First-principles data

Q: What does r2SCAN meta-GGA give for triclinic CsLi2O4RbSi (P-1, triclinic)?
A: The mean Cs–neighbor distance (5 nearest neighbors) is 3.084 Å.

Q: What does r2SCAN meta-GGA give for the triclinic Cs3Se2Te2(110) surface (P-1, triclinic) (4.4 Å film)?
A: The work function is 4.05 eV.

Q: What does HSE06 hybrid DFT give for the tetragonal Ga2PdSc3(101) surface (P4/mmm, tetragonal) (12.6 Å film)?
A: The work function is 3.44 eV.

Q: What does r²SCAN+rVV10 give for trigonal Ag5Co7Cu2 (P3m1, trigonal)?
A: The near-Fermi-level density of states (DOS, window half-width ≈ 0.4 eV) is 0.611 states/eV per atom, the spin polarisation in the vicinity of the Fermi level is -55.78 % and the max. atomic spin moment ms is 1.996 μ_B.

Q: What does HSE06 hybrid DFT give for a neutral La antisite on the In site (8-fold site) in monoclinic In3La3Zn8 (C2/m, monoclinic) (28-atom cell)?
A: The near-Fermi-level density of states (DOS, window half-width ≈ 0.4 eV) is 0.434 states/eV per atom.

Q: What does GGA-PBEsol give for the tetragonal SbSc2Te(110) surface (P4/mmm, tetragonal) (8.7 Å film)?
A: The surface energy σ is 0.52 J/m^2.

Task: estimate the HSE06 hybrid DFT result for the tetragonal ordered CdSn0.5Ge0.5As2(100) surface (I-4, tetragonal) (12.0 Å film).
Answer: E_vac − E_CBM 3.88 eV

Q: What does r²SCAN+D3(BJ) give for O on the Se site in rhombohedral S2Sb2Se (R3m, rhombohedral) (1 in 7)?
A: The a-axis lattice constant is 3.924 Å, the c lattice constant is 28.48 Å, the average distance from the dopant site to its 3 nearest neighbors is 2.173 Å and the change in average atomic volume is 0.981 %.

Q: What does HSE06 hybrid DFT give for monoclinic ordered KAlSe0.5S0.5Te (C2, monoclinic)?
A: The mean atomic volume is 32.0 A^3/atom.

Q: What does GGA-PBEsol give for the monoclinic LuO4Y(010) surface (Cm, monoclinic) (7.3 Å film)?
A: The E_vac − E_CBM is 1.55 eV.

Task: estimate the HSE06 hybrid DFT result for a neutral Ti antisite on the Ag site (site 2 of 2) in orthorhombic Ag2K2Se4Ti (C222, orthorhombic) (36-atom cell, from the pure elements) (remark: doubtful: it includes the strain energy of another functional's geometry).
Answer: ΔEf -1.15 eV

Task: estimate the OFR2 result for a neutral Mo vacancy in Chevrel-phase Mo6Se8Sn (30-atom cell, from the pure elements) (remark: doubtful: it includes the strain energy of another functional's geometry).
Answer: ΔEf 2.17 eV

Q: What does r2SCAN meta-GGA give for the orthorhombic InPd4Sb3(010) surface (Imm2, orthorhombic) (5.6 Å film)?
A: The nearest-neighbor distance averaged over all atoms is 2.642 Å, the slab thickness between the outermost nuclei is 5.118 Å and the closest atom–atom distance is 2.601 Å.

Task: estimate the HSE06 hybrid DFT result for a neutral Mn antisite on the Mo site (site 1 of 3) in orthorhombic MnMo5Nb6 (Immm, orthorhombic) (24-atom cell, from the pure elements) (remark: doubtful: it includes the strain energy of another functional's geometry).
Answer: ΔEf 1.63 eV

Q: What does GGA-PBEsol give for the monoclinic KO6Pb2Ru(010) surface (P21/c, monoclinic) (12.5 Å film)?
A: The near-Fermi-level density of states (DOS, window half-width ≈ 0.2 eV) is 0.328 states/eV per atom, the spin polarisation in the vicinity of the Fermi level is 24.04 % and the max. atomic spin moment ms is 0.735 μ_B.

Task: estimate the BEEF-vdW result for the orthorhombic Ge3Y2(001) surface (Immm, orthorhombic) (8.3 Å film).
Answer: work function 2.64 eV

Q: What does PET-OMat-S (machine-learned potential) give for a neutral Nb vacancy (next to 4 Nb and 4 W) in orthorhombic Nb5W (Cmmm, orthorhombic) (24-atom cell, W-rich)?
A: The ΔEf is 3.62 eV.

Q: What does GGA-PBEsol give for a neutral P vacancy (next to 2 Mo, 1 Nb and 3 Ta) in monoclinic MoNbP3Ta (Cm, monoclinic) (36-atom cell, from the pure elements)?
A: The ΔEf is 4.21 eV.

Q: What does HSE06 hybrid DFT give for a neutral Pd vacancy in tetragonal LaNiPdSb2 (P4/nmm, tetragonal) (30-atom cell, from the pure elements) (remark: doubtful: it includes the strain energy of another functional's geometry)?
A: The ΔEf is 1.56 eV.

Task: estimate the AM05 result for Zn on the Cu site in cubic Cu2OTi4 (Fd-3m, cubic) (1 in 8).
Answer: near-Fermi-level density of states (DOS, window half-width ≈ 0.4 eV) 0.944 states/eV per atom, net spin magnetic moment per cell 0.093 μ_B and max. atomic spin moment ms 0.007 μ_B

Q: What does HSE06 hybrid DFT give for Ag on the Cu site in cubic CuPt7 (Fm-3m, cubic) (1 in 4) (remark: doubtful: it includes the strain energy of another functional's geometry)?
A: The substitution energy E_sub is 0.68 eV.

Q: What does GGA-PBEsol give for the rhombohedral Au6SiSr(11-20) surface (R-3m, rhombohedral) (10.1 Å film)?
A: The work function is 4.74 eV.

Q: What does OFR2 give for Ga substituting for Zn in Sr4Zn2AlSi5 (P-6m2) (1 in 6) (remark: doubtful: it includes the strain energy of another functional's geometry)?
A: The substitution energy E_sub is -0.35 eV.

Q: What does rVV10 give for the tetragonal CaGePRh2(100) surface (I4mm, tetragonal) (4.0 Å film)?
A: The work function is 4.27 eV.